Task: estimate the r2SCAN+U result for MnSiO3 clinopyroxene.
Answer: theoretical bandgap energy 3.3 eV

Q: What does r2SCAN+U give for Pr2CuFeO6 (P21/c) (remark: 4f moments left out)?
A: The net magnetization is 0.3 μB/atom.

Q: What does a symmetry test for piezoelectricity give for Mg3FeO4 (Pm-3m)?
A: The highest thin-film figure of merit for energy harvesting (e31,f²/ε) is 0.0 GPa, the piezoelectric d coefficient for hydrostatic loading is 0.0 pC/N, the max. piezoelectric shear coefficient d_shear is 0.0 pC/N and the max. thickness-shear k² is 0.0 %.

Task: estimate the DFT-r2SCAN result for B1 HoSe.
Answer: phonon-limited resistivity at 300 K along the most conductive direction (r2SCAN, with any spin-orbit correction) 36.14 μΩ-cm

Task: estimate the DFT-r2SCAN result for LiMg6 (R-3).
Answer: compression modulus 36 GPa

Task: estimate the optB86b-vdW result for CuNbTe2 (P21/m).
Answer: crystal density 7.67 g/cm³, signed distance to the hull of all other phases (positive above) 29 meV atom⁻¹ and total DOS at the Fermi energy 0.34 per eV per atom

Task: estimate the DFT-r2SCAN result for TiMo2B2 (P4/mbm).
Answer: shear modulus 204 GPa and E 493 GPa

Q: What does DFT-r2SCAN give for Rb2HgAsBr6(211) (Fm-3m)?
A: The work function φ is 4.7 eV.